Simulation summary

Task: estimate the G0W0 from r2SCAN result for CuMnVO4 (#63) (start: r²SCAN).
Answer: G₀W₀(r²SCAN) bandgap 2.13 eV, G0W0/r2SCAN lowest spin-allowed direct bandgap 2.24 eV, CBM spin splitting (G0W0, r²SCAN starting point) 0.00 eV and energy separation between the spin-up and spin-down valence band maxima in single-shot GW starting from r2SCAN 0.00 eV